Calculated properties

According to AM05, NbMo [Pm-3m] has an enthalpy of formation of -0.12 eV atom⁻¹.
At the r²SCAN level, WNb3C3 [R3m] shows an enthalpy of formation of -0.50 eV atom⁻¹.
According to PET-MAD-S 1.6 (machine-learned potential), Li4Rh4PbSi3 [I4mm] has an enthalpy of formation of -0.58 eV atom⁻¹.
According to MACE-MPA-0 (machine-learned potential), RbKNaBi [F-43m] has an enthalpy of formation of -0.35 eV atom⁻¹.